wurtzite AlN [P63mc], Hf on Al's site next to Li on Al's site, charge +1, spin 1, about Cs symmetry, nucleus: Al with 4 N at 1.87 to 1.91 Å, 1.91 Å from the atom with the most spin, mean of 2 alike; PBEsol on HSE06 geometries; ²⁷Al quadrupolar coupling constant: 5.34 MHz; net spin within the atom's Voronoi cell: 0.003 electrons